First-principles data

## MoSi2, (1 1 -1) surface, C11b structure, unreconstructed, vicinal to (110), third lowest-energy edge termination in PBEsol at midway chemical potentials, whose least coordinated atom is Mo with 5 neighbours, with 1 fewer Si atom per period than the crystal and its terraces would have
r²SCAN+rVV10 on rescaled PBEsol geometries results
remark: not checked against measurements; run without spin, though a magnetic state lies lower
WF: 3.65 eV

## Mo5Si3 (I4/mcm), (110) surface plane, outer planes as cut: Mo2/Si/Mo2/Si2 at depths of 0.0/0.9/1.0/2.1 Å, axes: 9.7 × 9.7 × 4.9 Å
optB88-vdW//rev-vdW-DF2 results
remark: not checked against measurements
WF: 4.63 eV